First-principles data

| Compound | System | Theory | As–Si distance for the bond formed in the reaction, in the product [angstrom] | H–Si distance for the bond formed in the reaction, in the product [angstrom] |
|---|---|---|---|---|
| H-covered Si(111) surface, apart from the reacting sites | reaction AsH3(g) → AsH2* + H* (dissociative adsorption) at two neighbouring top atoms (bare Si and bare Si), A = 1.15 nm² per surface cell | r²SCAN+rVV10 | 2.39 | 1.50 |